Computed values

Q: What does B2GP-PLYP-D3(BJ)//ωB97X-D3(BJ) give for the gas-phase dissociative electron attachment e⁻ + InCl2(SMe) → InCl(SMe)⁻ + Cl (remark: not checked against measurements)?
A: The thermochemical onset at 0 K is 0.87 eV.

Task: estimate the DFT-PBEsol result for D023 Al3Zr in I4/mmm (D023 structure) (remark: not checked against measurements).
Answer: product of bulk resistivity and electron mean free path for current along a, with constant mean free path 15.9 ×10⁻¹⁶ Ω m², c-axis ρ₀λ figure of merit in the constant-mean-free-path approximation 30.5 ×10⁻¹⁶ Ω m² and ρλ averaged over directions at constant λ 19.0 ×10⁻¹⁶ Ω m²

Task: estimate the DFT-HSE06 result for the point defect H_i in α-alumina in R-3c (lowest-energy configuration for each charge state) (remark: not checked against measurements).
Answer: defect relaxation volume in charge state -1 at E_F = E_VBM 5.2 Å^3, ΔV_rel (q = -1, E_F = E_C) -3.0 Å^3, slope of defect formation energy vs. (001) biaxial tensile strain, charge state -1, Fermi level at VBM -360 meV/% and ∂E_form/∂ε for [100] uniaxial loading with free lateral relaxation, tensile strain positive, charge -1, Fermi energy at the VBM -126 meV/%

Task: estimate the DFT-r2SCAN result for a Zn atom (bonded to 4 O; 2.91 Å from the defect) at interstitial H (charge +1; as a hydroxyl; nearest metals Zn at 2.4 Å, In at 2.6 Å, In at 2.7 Å, Zn at 2.9 Å and Zn at 3.0 Å) in amorphous InGaZnO4 cooled from the melt at 3 K/ps (remark: not checked against measurements; a learned potential made the glass; without the cell's charged background, about 0.2 eV higher per unit of positive charge; with the core hole its sign may differ).
Answer: initial-state Zn 1s core-level binding energy shift relative to the Zn average in the defect-free film 0.04 eV and initial-state zinc 1s core-electron binding energy minus that of the same atom without the defect -0.06 eV

Task: estimate the DFT-r2SCAN result for Mo migration by the vacancy mechanism in Ta in Im-3m (on Ta's site, paired with a vacancy of Ta).
Answer: Bader charge on Mo at the saddle point -0.50 e, m_Mo at the TS 0.0 μ_B, saddle-point relaxation volume -9.4 Å^3 and nearest molybdenum-tantalum distance at the transition state 2.72 Å

Task: estimate the r2SCAN+rVV10 with HSE06 band edges result for the point defect Na_i in GeAsSe in Pnna (remark: the carriers may be the host's own; a lower state may be missing; a further charge may be stable).
Answer: only stable charge state q 1 e

Q: What does r2SCAN molecular dynamics give for the recoil ejection of H from the surface of H-passivated Si0.5Ge0.5(100)-2×1 (one H on every dimer atom) after an uptake of 0.8 HF/nm² (3.333 eV H recoil perpendicular to and away from the surface, outermost site, 1 H–Ge surface bond, cell area 1.22 nm², 0 K, one run)?
A: The E_kin,⊥ of the H atom at 2.26 fs is 2.30 eV, the E_kin,⊥ of the H atom at 5.26 fs is 1.01 eV, the E_kin,⊥ of the H atom at 9.73 fs is 0.46 eV and the E_kin,⊥ of the H atom at 16.03 fs is 0.23 eV.

Task: estimate the DFT-r2SCAN result for an In atom (neighbours O at 2.10, 2.11, 2.17, 2.19 and 2.20 Å; nearest metal Zn at 2.90 Å; 5.07 Å from the defect) at an O vacancy (charge +1; the missing O was bonded to 1 In and 3 Zn; nearest metals Zn at 1.9 Å, Zn at 2.5 Å, In at 2.5 Å, Zn at 2.7 Å and Zn at 3.0 Å) in a-InZnO (In:Zn = 1:2) (remark: a learned potential made the glass; this form is never the stable one in HSE06).
Answer: s-orbital spin population in the atom's PAW sphere 0.001 electrons, p-orbital spin population in the atom's PAW sphere 0.001 electrons and n_d↑ − n_d↓ in the atom's PAW sphere 0.001 electrons

Task: estimate the a mean-field microkinetic model on r2SCAN+rVV10//rev-vdW-DF2 (worse than guessing on published processes) result for Cp2Ru + H2O thermal ALD of Ru on an Ru(10-15) substrate (doses: 10 Pa for 2 s then 100 Pa for 10 s, with 5 s purges) (remark: this model missed its lab check; every site acts as a step edge in the model; the precursor already loosens a ligand as it lands; the model has no sink for the precursor's carbon, so any that stays limits growth; self-limited growth).
Answer: net Ru atom uptake per ALD cycle at 300 °C 1.8 atoms/nm² and net Ru atom uptake per ALD cycle at 400 °C 2.4 atoms/nm²

Task: estimate the HSE06 on r2SCAN geometries result for an H atom (of a hydroxyl; nearest O at 1.009 and 1.60 Å; its O has Zn at 1.97 Å (which has 4 O), Ga at 2.18 Å (5 O), In at 2.26 Å (6 O)) at interstitial H (charge -1; as a hydroxyl; nearest metals Ga at 2.4 Å, Zn at 2.5 Å, Zn at 2.5 Å, In at 2.5 Å and Zn at 2.6 Å) in amorphous 2:1:3 indium-gallium-zinc oxide (remark: such values missed their lab check, which had only other elements; a learned potential made the glass; it may ionize in a larger cell; metals trap two of the electrons, and in HSE06 such forms are almost never as stable as charge +1; includes a lasting rearrangement of the glass).
Answer: nuclear quadrupole coupling constant C_Q of ²H 0.167 MHz and asymmetry η_Q of the quadrupole coupling tensor 0.06

Q: What does binary-encounter-Bethe (BEB) theory on Hartree-Fock orbitals with an ωB97M-V threshold give for gaseous Rh(PH3) (name: (phosphine)rhodium) (remark: not checked against measurements; Hartree-Fock's electronic state may differ from DFT's)?
A: The electron collisional ionisation rate coefficient in a Maxwellian plasma with kT_e = 2 eV is 9.3e-16 m³/s, the electron collisional ionisation rate coefficient in a Maxwellian plasma with kT_e = 3 eV is 5.1e-15 m³/s, the electron collisional ionisation rate coefficient in a Maxwellian plasma with kT_e = 5 eV is 2.4e-14 m³/s and the electron collisional ionisation rate coefficient in a Maxwellian plasma with kT_e = 10 eV is 1e-13 m³/s.

Task: estimate the r2SCAN+rVV10 result for an N atom (in C6H20Hf2N3O3; bonded to 2 C and Hf; one of 3 alike) of the adsorbed product of the step Hf-O-H* + Hf(NMe2)4 → Hf-O-Hf(NMe2)3* + HNMe2 (earlier: HfCl4 binds at O-H and loses Cl as HCl, then H2O replaces the grafted group's Cl with OH, releasing HCl (three times)) on hydroxylated α-cristobalite SiO2(101) (single silanols, 4.9 OH/nm²) (areal coverage of 0.61 per square nanometer) (remark: the product may have lower forms).
Answer: interatomic distance between bonded N and C atoms 1.45 Å, interatomic distance between bonded N and Hf atoms 2.03 Å and height above the topmost non-hydrogen atom of the adsorbate-free surface 2.3 Å

Q: What does binary-encounter-Bethe (BEB) theory on Hartree-Fock orbitals with an ωB97M-V threshold give for gaseous TeI (name: tellurium monoiodide) (remark: not checked against measurements)?
A: The total ionization cross section at an incident electron energy of 70 eV is 10.3 Å², the total ionization cross section at an incident electron energy of 100 eV is 9.27 Å², the total ionization cross section at an incident electron energy of 200 eV is 6.59 Å², the total ionization cross section at an incident electron energy of 500 eV is 3.55 Å² and the total ionization cross section at an incident electron energy of 1000 eV is 2.08 Å².

Q: What does ωB97M-V//ωB97X-D3(BJ) give for the gas-phase reaction Si(CH3)3(NHSi(CH3)3) + Si(NH2)4 → Si(CH3)3(NHSi(NH2)3) + Si(CH3)3(NH2) (second reactant: a molecular model of an amino group; surface modeled: silicon nitride) (remark: not checked against measurements)?
A: The Δ_rH(298 K) is 1.2 kJ/mol, the ΔG_r at 1 bar and 100 °C is -7.1 kJ/mol, the ΔG_r at 1 bar and 200 °C is -9.3 kJ/mol, the ΔG_r at 1 bar and 300 °C is -11.4 kJ/mol and the ΔG_r at 1 bar and 400 °C is -13.5 kJ/mol.

Q: What does binary-encounter-Bethe (BEB) theory on Hartree-Fock orbitals with an ωB97M-V threshold give for gaseous InO(OH) (name: hydroxooxoindium) (remark: not checked against measurements)?
A: The electron collisional ionisation rate coefficient in a Maxwellian plasma with kT_e = 2 eV is 2.8e-16 m³/s, the electron collisional ionisation rate coefficient in a Maxwellian plasma with kT_e = 3 eV is 2e-15 m³/s, the electron collisional ionisation rate coefficient in a Maxwellian plasma with kT_e = 5 eV is 1.1e-14 m³/s and the electron collisional ionisation rate coefficient in a Maxwellian plasma with kT_e = 10 eV is 5.3e-14 m³/s.

Q: What does r2SCAN-D4//PBE0-D3(BJ) give for the gas-phase reaction Zr(NHEt)(NMe2)3 → Zr(NMe2)3 + NHEt (remark: not checked against measurements)?
A: The reaction enthalpy for bond cleavage at 298 K is 363.2 kJ/mol.

Q: What does one-shot HSE06 on r2SCAN+rVV10 orbitals and geometries give for a free-standing (101) slab of polar orthorhombic (Pca21) Hf0.5Zr0.5O2 with 10 cation layers (bare faces, alternately stacked Hf and Zr planes, polar direction parallel to c) (remark: not checked against measurements)?
A: The ΔE_bulk of the parent phase relative to the m-phase (P21/c) is 66.1 meV per cation.

Q: What does harmonic transition-state theory on r2SCAN+rVV10//rev-vdW-DF2 give for the reaction AlH(CH3)2Cl* → AlH(CH3)Cl* + CH3* on Al-terminated γ-TiAl(110) (remark: the same calculation in rev-vdW-DF2 missed its lab check on barriers; a lower path, on which other bonds change too, may exist; the slab's lower magnetic state isn't used; further bonds break past the saddle)?
A: The log10(k_rev/s⁻¹) at 300 °C, per site at unit coverages is 9.3.

Task: estimate the r2SCAN+rVV10 result for MoOCl4 adsorbed on a full inhibitor layer of trimethoxy(propyl)silane (bound by Si(nPr)(OMe)3 → SiC5H13O2* + CH2O* + ½ H2; 2.0 per nm²) on bare W(110) surface (lateral cell area: 1.48 nm²) (remark: the adsorbed precursor is ionized, so this holds only at about one per cell).
Answer: shortest Cl–H distance between the molecule and an inhibitor (Cl in the molecule, H in the inhibitor) 2.76 Å, height of the precursor Mo atom above the topmost heavy atom of the undisturbed layer 0.1 Å and net Bader charge of the adsorbed molecule -0.89 e

Q: What does r2SCAN-D4//ωB97X-D3(BJ) give for the electron-induced loss of a singly charged oxygen cation from gas-phase AlOI leaving neutral AlI and 2 free electrons (remark: not checked against measurements)?
A: The thermochemical onset at 0 K is 18.34 eV.

Task: estimate the DFT-r2SCAN result for the point defect Ge_Co in CoSi2 (cobalt disilicide) in Fm-3m (remark: not checked against measurements).
Answer: solution energy of Ge relative to bulk Ge and bulk Co 2.26 eV

Task: estimate the r2SCAN+rVV10 result for epitaxial Os strained to the in-plane lattice of Zr(0001) (3 ML film) (remark: the slab's magnetism may be an artefact).
Answer: WF 4.69 eV, shortest adlayer–Zr(substrate) interatomic distance, first adlayer 2.72 Å, surface-layer spin moment per atom, magnitude, from Hirshfeld analysis 1.54 μ_B and d-band center (ε_d) of the topmost layer relative to E_F -1.66 eV

Q: What does DFT-r2SCAN give for an O atom (bonded to 2 In and 2 Zn; 3.71 Å from the defect) at an O vacancy (charge 0; the missing O was bonded to 2 In and 1 Zn; nearest metals In at 1.7 Å, Zn at 1.7 Å, In at 1.8 Å, Zn at 3.4 Å and Zn at 3.5 Å) in amorphous In-Zn oxide (In:Zn = 1:1) (remark: not checked against measurements; a learned potential made the glass; with the core hole its sign may differ)?
A: The initial-state O 1s core-level binding energy shift relative to the O average in the defect-free film is 0.07 eV and the initial-state oxygen 1s core-electron binding energy minus that of the same atom without the defect is -0.07 eV.

Task: estimate the r2SCAN+rVV10//rev-vdW-DF2 result for breakdown of MoO2(C2H5)Cl already adsorbed on molybdenum (110) into MoO2Cl* and C2H5* (remark: the same calculation in rev-vdW-DF2 missed its lab check; the barrier may be too low, as DFT didn't follow the whole path; an earlier saddle may be higher).
Answer: E_TS − E_IS, with the adsorbed reactant as initial state 0.41 eV

Q: What does HISS give for an O vacancy in amorphous In-Ga-Zn oxide (In:Ga:Zn = 2:1:2) (mean over sites, Fermi level at the conduction band minimum, against ½O2) (remark: a learned potential made the glass; not checked against measurements)?
A: The energy of formation for charge state +2 is 3.86 eV.

Q: What does ωB97M-V//ωB97X-D3(BJ) give for the gas-phase ion-pair formation e⁻ + InMe2(tBu) → InMe2⁻ + tBu⁺ + e⁻ (remark: not checked against measurements)?
A: The thermochemical onset at 0 K is 7.59 eV.

Task: estimate the DFT-HSE06 result for GaN (wurtzite, compensated vacancies, cation sites 2.08% vacant, N sites 2.08% vacant) (Ga47N47 supercell, zero stress, monodomain) (remark: not checked against measurements).
Answer: e33 0.76 C/m², e31 -0.47 C/m², e15 -0.29 C/m² and effective e31 of a clamped film -0.66 C/m²

Q: What does r2SCAN+rVV10 give for the band of the C-H stretch of CH bonded to two C and Ru (5 modes per cell) at the reacting site after the step Si-H* + RuCp2 → Si-Ru(C5H5)* + CpH on 2×1-reconstructed (100) face of silicon with one hydrogen atom chemisorbed on every dimer atom (lateral cell size 1.2 nm²) (remark: the product may have lower forms)?
A: The average length of the bonds undergoing the stretching vibration is 1.080 Å and the axial component of the bond's Cartesian interatomic force constant is 34.1 eV/Å².

Q: What does DFT-r2SCAN give for (10-10) cleavage with As replacing N atoms at the fracture plane in AlN (aluminum nitride) in P63mc (wurtzite phase, As areal density 1.62 nm⁻², i.e. 1 per 4 in-plane primitive cells, no net charge, cleavage between atomic layers separated by 1.79 Å, mixed Al/N termination on each side) (remark: on a k-mesh that may miss the band edges)?
A: The calculated band gap at a rigid opening of 0.25 Å is 3.49 eV, the calculated band gap at a rigid opening of 0.45 Å is 3.11 eV, the calculated band gap at a rigid opening of 0.65 Å is 2.71 eV, the calculated band gap at a rigid opening of 0.9 Å is 2.24 eV, the calculated band gap at a rigid opening of 1.4 Å is 1.51 eV and the calculated band gap at a rigid opening of 2.2 Å is 0.97 eV.

Q: What does ωB97M-V//ωB97X-D3(BJ) give for the gas-phase dissociation HfCpF2⁺ → HfF2⁺ + Cp (remark: not checked against measurements)?
A: The ΔE_diss(0 K) is 5.34 eV.

Task: estimate the DFT-r2SCAN result for an Al dangling bond (backed by three N) near the interface of Si3N4 on the polar faces of Al0.25Ga0.75N (0.7 Å into the Al0.25Ga0.75N from interface 1, the metal face, (0001), of Al0.25Ga0.75N against Si3N4) (remark: one site in one model; the same calculation in HSE06 failed its lab check on Si and SiC).
Answer: Fermi level position above the Al0.25Ga0.75N VBM where the stable charge state changes between +1 and 0 2.52 eV

Task: estimate the DFT-r2SCAN result for an interstitial O2 molecule in amorphous In-Ga-Zn oxide (In:Ga:Zn = 2:1:1) (charge 0, as a triplet O2 molecule, with O bonded to no metal, and O bonded to Zn at 2.49 Å) (remark: a learned potential made the glass).
Answer: O–O bond length 1.219 Å, highest local vibrational mode frequency of the defect (harmonic, frozen host) 1482 cm⁻¹ and mean q_Bader of that O -0.08 e